First-principles data

compound  space group  case  method  remark  result
gaseous SnH(OH)2⁻  -  singlet, anion of: hydridodihydroxotin  ωB97X-D3(BJ)  -  distance between the central Sn atom and a coordinating H atom 1.836 Å; distance between the central Sn atom and a coordinating O atom 2.073 Å; H–Sn–O angle 92 °; bond angle ∠(O–Sn–O) 99 °
amorphous In-Ga-Zn oxide (In:Ga:Zn = 2:1:1)  -  Ga atom (neighbours O at 1.81, 1.81 and 1.85 Å; nearest metal Zn at 2.62 Å; 2.45 Å from the defect) with the most spin in its sphere at an O vacancy holding one H (charge 0; as H on metal; the missing O was bonded to 3 In and 1 Ga; nearest metals In at 1.8 Å, In at 2.4 Å, Ga at 2.5 Å, In at 3.5 Å and In at 3.6 Å)  DFT (r2SCAN)  a learned potential made the glass; this form is never the stable one in HSE06  s-orbital spin population in the atom's PAW sphere 0.052 electrons; spin-up minus spin-down p occupancy of the atom's PAW sphere 0.089 electrons; n<sub>d</sub>↑ − n<sub>d</sub>↓ in the atom's PAW sphere 0.018 electrons
the gas-phase dissociative ionization e⁻ + SiH(NMe2)2 → SiH(NMe2)⁺ + NMe2 + 2 e⁻  -  -  r²SCAN-D4//ωB97X-D3(BJ)  not checked against measurements  thermodynamic threshold energy at 0 K 10.05 eV
thermal ALD of CoSi2 on Si-terminated CoSi2(111) from Co(Me-amd)2, then SiH4  -  doses: 10 Pa for 2 s then 100 Pa for 10 s, with 5 s purges, Me-amd: N,N'-dimethylacetamidinate  a mean-field microkinetic model on rev-vdW-DF2 (worse than guessing on published processes)  this model missed its lab check; growth from the precursor alone may be false; the precursor already loosens a ligand as it lands; the model has no sink for the precursor's carbon, so any that stays limits growth; self-limited growth, with solid C favoured; the amount may depend on the film's assumed reach  net Co growth per cycle at 200 °C 21 atoms/nm²; net Si growth per cycle at 200 °C 42 atoms/nm²
C at the coincidence interface of Cu(111) with Si-terminated 3C-SiC(111)  -  one solute atom per 0.72 nm², matched at 13:9 surface cells, rotated by 13.9°, SiC strained by -1.4% and -1.4%  DFT (r2SCAN)  not checked against measurements; an idealized interface, with no sites tried inside the SiC  solute trapping energy at the most stable trap site relative to an interstitial site in bulk Cu, negative if trapped -0.34 eV
NEt3 adsorbed on bare Mo(110)  -  molecular adsorbate, areal density 0.89 nm⁻²  rev-vdW-DF2  the same calculation in r2SCAN+rVV10 missed its lab check  energy of adsorption, negative when adsorption is favorable -1.14 eV
substitutional nitrogen impurity (N_O) in an amorphous oxide of Ga and Zn in the atomic ratio 1:2  -  first shell of the O site before the defect is introduced: Ga at 1.87 Å, Zn at 1.99, 2.20 and 2.21 Å  HISS  a learned potential made the glass; not checked against measurements, and a related check on crystals missed; a single hole may be bound too weakly; one site in one model  correlation energy U including structural relaxation 0.87 eV
Si(111), with one H on each top Si atom  -  etch step F2(g) → F (on its neighbour Si and a further Si) + F (on the site's own Si), with the surface's Si-Si parted (the first reaction of F2 near the Si-Si back bond of (*Si)3SiH), 1.15 nm² cell  RPBE//r²SCAN+rVV10  not checked against measurements  product energy with respect to the separated reactants -4.29 eV
surface reaction CH<sub>2</sub>NH* → CHNH* + H* on the Ni-terminated δ-Ni<sub>2</sub>Si(100) surface (axes b < a < c)  -  -  harmonic transition-state theory on r²SCAN+rVV10//rev-vdW-DF2  the same calculation in rev-vdW-DF2 missed its lab check on barriers  log₁₀ of the forward rate constant k<sub>f</sub> (s⁻¹) at 200 °C 9.2; log₁₀ of the forward rate constant k<sub>f</sub> (s⁻¹) at 300 °C 9.9; log₁₀ of the forward rate constant k<sub>f</sub> (s⁻¹) at 400 °C 10.5; 300 °C reverse rate constant per site at unit coverages, log10(k/s⁻¹) 9.4; log₁₀ of the surface reaction probability per collision from the gas phase at 300 °C 0.0
OH-terminated amorphous HfO<sub>2</sub> (6.7 OH nm⁻²)  -  reaction O-H* + HfCp2Cl2 → O-Hf(C5H5)Cl2* + CpH (HfCp2Cl2 = dichlorobis(cyclopentadienyl)hafnium) at a full inhibitor layer of butanethiol (bound by BuSH + OH* → C4H9S* + H2O; 3.3 per nm²), surface cell area 1.19 nm², p = 10 Pa  transition-state theory on r²SCAN+rVV10  not checked against measurements; a surface atom is drawn up, over an unknown barrier; from a constrained structure, not a true saddle; one patch of a glass that a learned potential made; with estimated vibrations  log₁₀ of the net reaction rate per surface site (s⁻¹) at 150 °C, side reactions ignored -20.4; log₁₀ of the net reaction rate per surface site (s⁻¹) at 250 °C, side reactions ignored -16.9; log₁₀ of the net reaction rate per surface site (s⁻¹) at 350 °C, side reactions ignored -14.5
C DB (C3≡C•, central C on a top-layer Si site) near the SiO<sub>2</sub>/4H-SiC interface (polar faces, model 4)  -  d = 1.1 Å into 4H-SiC, interface 1: SiO<sub>2</sub>/Si-face 4H-SiC(0001)  TASK  one site in one model; the same calculation in HSE06 failed its lab check  defect effective U parameter centered on charge state 0 1.91 eV
transition state of the gas-phase reaction Mo(CO)5 + SiF(OH)(OSiH3)2 → MoH(OSiF(OSiH3)2)(CO)5  -  singlet path; second reactant: a molecular model of a silanol beside a fluoride; surface modeled: silica  ωB97X-D3(BJ)  -  imaginary frequency magnitude 1197 cm-1; carbon–hydrogen interatomic distance for the additional bond joining the reactants 1.67 Å; bond order (Mayer) of the additional C···H bonding interaction between the reactants 0.21; total Hirshfeld charge of the reactant 1 fragment 0.32 e
Cu  Fm-3m  isolated [110] nanowire with a diameter of 1.99 nm, made, 69 atoms per unit cell  DFT (r2SCAN)  -  DOS at E<sub>F</sub> 0.331 states/(eV atom)
Al(C2H5)Cp adsorbed on Al-terminated Al3Ta(110)  -  -  rev-vdW-DF2  -  smallest bond length between Al of the adsorbate and Ta of the surface 2.69 Å; shortest bond between an Al atom of the adsorbate and an Al atom of the surface 2.71 Å; smallest bond length between C of the adsorbate and Al of the surface 2.53 Å; max. Al-C bond length (adsorbate) 2.53 Å; max. C-C bond length (adsorbate) 1.54 Å
Au(111) bearing 7.7 terrace F per nm²  -  etch step *AuF2 + *F → AuF3(g) (the Au is an adatom, and takes F from the terrace), in-plane supercell area: 1.16 nm2  transition-state theory on r²SCAN+rVV10  not checked against measurements; a higher saddle may lie on the way; a lower path may exist; a structure isn't fully relaxed; the products lie above the transition state  log10 of the rate constant of the barrier-crossing step at 25 °C, with k in s⁻¹ 0.4; log10 of the rate constant of the barrier-crossing step at 250 °C, with k in s⁻¹ 5.5; log10 of the rate constant of the barrier-crossing step at 600 °C, with k in s⁻¹ 8.2
gas-phase protolysis MoCp(CO)2(NO) + CH3OH → Mo(CH3O)(CO)2(NO) + CpH  -  -  transition-state theory with Eckart tunneling on PBE0-D3(BJ)//ωB97X-D3(BJ)  the same calculation in ωB97M-V missed its lab check on rates  log₁₀ of the rate coefficient in cm³ molecule⁻¹ s⁻¹ at 100 °C in the high-pressure limit -31.1; log₁₀ of the rate coefficient in cm³ molecule⁻¹ s⁻¹ at 200 °C in the high-pressure limit -27.6; log₁₀ of the rate coefficient in cm³ molecule⁻¹ s⁻¹ at 300 °C in the high-pressure limit -25.3; log₁₀ of the rate coefficient in cm³ molecule⁻¹ s⁻¹ at 400 °C in the high-pressure limit -23.7
a-In–Ga–Zn–O with cation ratio In:Ga:Zn = 10:1:1  -  In atom (bonded to 5 O; 3.59 Å from the defect) at an O vacancy holding one H (charge +1; as H on metal; the missing O was bonded to 3 In; nearest metals In at 1.9 Å, In at 2.2 Å, In at 2.8 Å, In at 3.3 Å and In at 3.6 Å)  DFT (r2SCAN)  such values missed their lab check, which had only other elements; a learned potential made the glass  QCC C_Q for In-115 161 MHz; η<sub>Q</sub> 0.79
bare Ru(0001)  -  reaction Hf(NMe2)4 → C8H23HfN4* + H* (by C-H scission; Hf(NMe2)4 = tetrakis(dimethylamido)hafnium) at a full inhibitor layer of butylamine (bound by BuNH2 → C4H10N* + ½ H2; 2.5 per nm²), less one molecule per cell,, 1.57 nm² cell  r²SCAN+rVV10  -  partial charge of the reacting Ru atom at the transition state from Bader analysis 0.05 e; partial charge of the reacting C atom at the transition state from Bader analysis 0.23 e; partial charge of the reacting H atom at the transition state from Bader analysis -0.04 e
gas-phase silyl group transfer between Zn(C<sub>2</sub>H<sub>5</sub>)<sub>2</sub> and SiHCl<sub>3</sub> producing Zn(SiCl<sub>3</sub>)(C<sub>2</sub>H<sub>5</sub>) and C<sub>2</sub>H<sub>6</sub>  -  -  PBE0-D3(BJ)//ωB97X-D3(BJ)  not checked against measurements  molar reaction enthalpy Δ<sub>r</sub>H at T = 298 K -65.4 kJ mol⁻¹
CH<sub>3</sub>CHCH<sub>2</sub>/NbSi<sub>2</sub>(10-12) (Si-terminated)  -  -  detailed balance with unit sticking on optB88-vdW//rev-vdW-DF2  the same calculation in rev-vdW-DF2 missed its lab check on binding energies  desorption rate constant at 200 °C, log10(k/s⁻¹) 7.3; desorption rate constant at 300 °C, log10(k/s⁻¹) 9.1; desorption rate constant at 400 °C, log10(k/s⁻¹) 10.4
one sodium atom on an unsupported 1H-phase MoSe<sub>2</sub> monolayer with one selenium vacancy on the upper side  -  -  r²SCAN+rVV10  not checked against measurements  energy barrier for penetration through the sheet from above, measured from the landing site 5.75 eV; bottom-to-top penetration barrier (E<sub>b</sub>) from the as-landed adsorbed state 5.27 eV
the gas-phase reaction ZnH(SiMe3) → ZnH + SiMe3  -  -  a collision-limit estimate on ωB97M(2)//PBE0-D3(BJ)  not checked against measurements  log10 of the upper-bound first-order rate constant (s⁻¹) in the high-pressure limit at 200 °C -13.6; log10 of the upper-bound first-order rate constant (s⁻¹) in the high-pressure limit at 300 °C -8.2; log10 of the upper-bound first-order rate constant (s⁻¹) in the high-pressure limit at 400 °C -4.3
m-ZrO<sub>2</sub>  -  Co on the Zr site (Co<sub>Zr</sub>), atoms exchanged with reservoirs of the pure elements  hybrid DFT (HSE06)  a hybrid suits this metal reservoir poorly; not checked against measurements  formation energy with the Fermi level at midgap 7.57 eV; stable charge state q at midgap E<sub>F</sub> -2 e; formation energy at the VBM for charge state +3 7.38 eV; formation energy at the VBM for charge state +2 7.87 eV; formation energy at the VBM for charge state -1 10.75 eV; formation energy at the VBM for charge state -2 12.83 eV
gas-phase reaction Mo(CH2CHCH2)4 → Mo(CH2CHCH2)2 + CH2CHCH2CH2CHCH2  -  -  RPBE//PBE0-D3(BJ)  the same calculation in ωB97M-V missed its lab check on main-group barriers; the products need a change of spin  ΔH‡(298 K), single step 117.7 kJ mol⁻¹